First-principles data

Task: estimate the DFT (PBEsol) result for orthorhombic Co2Ni (space group Pnma, No. 62).
Answer: phonon-limited electrical resistivity at 300 K in the lowest-resistivity direction 2.16 μΩ·cm, mean current spin polarization ⟨P⟩ (e-ph scattering only) 94 %, abs(mean current spin polarization), e–ph scattering only 94 % and maximum current spin polarization in any direction (electron–phonon scattering only) 94 %

Q: What does DFT (r2SCAN) give for MgZr2H6 (space group P-3m1) (spin-orbit: if heavy)?
A: The phonon-limited electrical resistivity at 300 K in the lowest-resistivity direction is 12.78 μΩ·cm, the electrical resistivity anisotropy ratio (max/min) is 8.32, the Ziman resistivity ρe-ph at T = 77 K (r²SCAN plus SOC correction, if any) is 2.14 μΩ·cm, the r2SCAN phonon-limited temperature coefficient of resistivity α at 300 K with any correction for spin-orbit coupling is 0.423 % per K, the electron transport relaxation time τtr at 300 K (Drude model, r2SCAN, incl. any SOC correction) is 18.8 fs and the unscreened plasma frequency (r2SCAN, spin-orbit corrected where applicable) is 3.79 eV.

Q: What does DFT (PBEsol) give for B2 YRh (space group Pm-3m, No. 221)?
A: The phonon-limited electrical resistivity at 300 K in the lowest-resistivity direction is 7.06 μΩ·cm, the electrical resistivity anisotropy ratio (max/min) is 1.00, the ρph(77 K) from Ziman's resistivity formula is 1.35 μΩ·cm, the temperature coefficient of the phonon-limited resistivity at 300 K is 0.350 % per K, the Drude transport lifetime τtr at T = 300 K is 36.0 fs and the Drude plasma frequency ωp from PBEsol is 4.39 eV.

Task: estimate the DFT (PBEsol) result for CsCl-type CaPd.
Answer: phonon-limited electrical resistivity at 300 K in the lowest-resistivity direction 7.67 μΩ·cm, electrical resistivity anisotropy ratio (max/min) 1.00, ρph(77 K) from Ziman's resistivity formula 1.63 μΩ·cm, temperature coefficient of the phonon-limited resistivity at 300 K 0.345 % per K, Drude transport lifetime τtr at T = 300 K 28.2 fs and Drude plasma frequency ωp from PBEsol 4.75 eV

Q: What does DFT (r2SCAN) give for monoclinic Y2Zr2N3 (space group C2/m, No. 12)?
A: The phonon-limited electrical resistivity at 300 K in the lowest-resistivity direction is 42.26 μΩ·cm.

Task: estimate the DFT (r2SCAN) result for hexagonal DyAlB4 (space group P6/mmm, No. 191).
Answer: phonon-limited electrical resistivity at 300 K in the lowest-resistivity direction 10.54 μΩ·cm

Q: What does DFT (r2SCAN) give for AlB2-type ZrB2 (space group P6/mmm, No. 191)?
A: The phonon-limited electrical resistivity at 300 K in the lowest-resistivity direction is 4.84 μΩ·cm, the electrical resistivity anisotropy ratio (max/min) is 1.23, the ρph(77 K) from Ziman's formula with r2SCAN is 0.25 μΩ·cm, the phonon-limited (1/ρ)(dρ/dT) at T = 300 K from r2SCAN is 0.518 % per K, the τ_Drude (300 K, r2SCAN) is 46.1 fs and the r2SCAN plasma frequency is 4.54 eV.

Task: estimate the DFT (r2SCAN) result for tetragonal Cu3SiS4 (space group I-42m, No. 121).
Answer: phonon-limited electrical resistivity at 300 K in the lowest-resistivity direction 58.80 μΩ·cm

Q: What does DFT (PBEsol) give for hexagonal PtTe (space group P63mc, No. 186)?
A: The phonon-limited electrical resistivity at 300 K in the lowest-resistivity direction is 18.54 μΩ·cm, the electrical resistivity anisotropy ratio (max/min) is 3.95, the ρph(77 K) from Ziman's resistivity formula is 5.19 μΩ·cm, the temperature coefficient of the phonon-limited resistivity at 300 K is 0.344 % per K, the Drude transport lifetime τtr at T = 300 K is 9.3 fs and the Drude plasma frequency ωp from PBEsol is 4.61 eV.

Task: estimate the DFT (r2SCAN) result for orthorhombic CrAlB (space group Cmcm, No. 63) (spin-orbit: if heavy).
Answer: phonon-limited electrical resistivity at 300 K in the lowest-resistivity direction 17.11 μΩ·cm, electrical resistivity anisotropy ratio (max/min) 6.01, Ziman resistivity ρe-ph at T = 77 K (r²SCAN plus SOC correction, if any) 1.48 μΩ·cm, r2SCAN phonon-limited temperature coefficient of resistivity α at 300 K with any correction for spin-orbit coupling 0.481 % per K, electron transport relaxation time τtr at 300 K (Drude model, r2SCAN, incl. any SOC correction) 45.6 fs and unscreened plasma frequency (r2SCAN, spin-orbit corrected where applicable) 1.91 eV

Q: What does DFT (r2SCAN) give for hexagonal SrPtSb (space group P-6m2, No. 187)?
A: The phonon-limited electrical resistivity at 300 K in the lowest-resistivity direction is 18.69 μΩ·cm, the electrical resistivity anisotropy ratio (max/min) is 5.68, the ρph(77 K) from Ziman's formula with r2SCAN is 5.64 μΩ·cm, the phonon-limited (1/ρ)(dρ/dT) at T = 300 K from r2SCAN is 0.342 % per K, the τ_Drude (300 K, r2SCAN) is 8.3 fs and the r2SCAN plasma frequency is 4.79 eV.

Task: estimate the DFT (PBEsol) result for MgCoAl4 (space group Pmma).
Answer: phonon-limited electrical resistivity at 300 K in the lowest-resistivity direction 9.49 μΩ·cm, electrical resistivity anisotropy ratio (max/min) 2.52, ρph(77 K) from Ziman's resistivity formula 1.66 μΩ·cm, temperature coefficient of the phonon-limited resistivity at 300 K 0.392 % per K, Drude transport lifetime τtr at T = 300 K 18.9 fs and Drude plasma frequency ωp from PBEsol 4.10 eV